Relaxed structures from a DFT study of the gas-phase ligand exchange Co(acac)2 + SiCl4 → Co(acac)Cl + SiCl3OC(CH3)(CHC(CH3)(O)); acac: acetylacetonate

They can include metastable forms and fragments. Learned potentials proposed many of the starting structures.

The products' complex (10 C, 4 Cl, 1 Co, 14 H, 4 O and 1 Si atoms, quartet), relaxed in ωB97X-D3(BJ):
34
pbc="F F F"
Co -1.134 0.763 0.668
C -0.034 -2.404 3.245
H 1.058 -2.259 3.227
H -0.349 -2.679 4.26
H -0.268 -3.229 2.554
C -0.701 -1.143 2.747
O -0.361 -0.786 1.57
C -1.61 -0.472 3.583
H -1.794 -0.906 4.566
C -2.289 0.727 3.273
C -3.217 1.334 4.298
H -3.268 0.748 5.225
H -4.222 1.419 3.858
H -2.874 2.355 4.526
O -2.19 1.373 2.184
C 0.517 -1.905 -1.329
H 0.675 -2.783 -1.967
H 0.987 -2.029 -0.344
H -0.562 -1.759 -1.152
C 1.018 -0.663 -1.975
O 1.154 0.358 -1.159
C 1.329 -0.582 -3.319
H 1.19 -1.452 -3.958
C 1.905 0.588 -3.838
C 2.348 0.697 -5.262
H 1.723 1.457 -5.758
H 2.261 -0.256 -5.797
H 3.387 1.058 -5.292
O 2.104 1.625 -3.118
Cl 0.607 2.39 0.552
Si 1.438 2.009 -1.482
Cl -2.121 0.408 -1.289
Cl 0.037 3.211 -2.354
Cl 3.255 2.783 -0.94

An intermediate (10 C, 4 Cl, 1 Co, 14 H, 4 O and 1 Si atoms, quartet), relaxed in ωB97X-D3(BJ):
34
pbc="F F F"
Co 0.747 -0.03 -1.004
C -0.382 3.766 0.791
H 0.647 4.14 0.719
H -1.046 4.405 0.186
H -0.74 3.812 1.831
C -0.472 2.366 0.254
O 0.482 1.91 -0.394
C -1.691 1.607 0.526
H -2.28 1.886 1.4
C -2.152 0.615 -0.268
C -3.321 -0.257 0.034
H -4.017 -0.266 -0.817
H -3.845 0.07 0.941
H -2.938 -1.281 0.178
O -1.485 0.292 -1.411
C 4.544 -1.29 0.379
H 4.947 -0.303 0.654
H 4.962 -1.549 -0.605
H 4.859 -2.037 1.12
C 3.042 -1.187 0.255
O 2.625 -0.319 -0.573
C 2.226 -2.029 1.041
H 2.729 -2.728 1.71
C 0.821 -2.038 1.044
C 0.089 -2.994 1.955
H -0.59 -2.421 2.605
H 0.768 -3.596 2.574
H -0.534 -3.663 1.34
O 0.067 -1.294 0.331
Cl -0.695 2.503 -3.598
Si -1.729 0.847 -2.987
Cl -3.543 1.868 -2.588
Cl 0.393 -0.364 -3.248
Cl -2.486 -0.44 -4.376
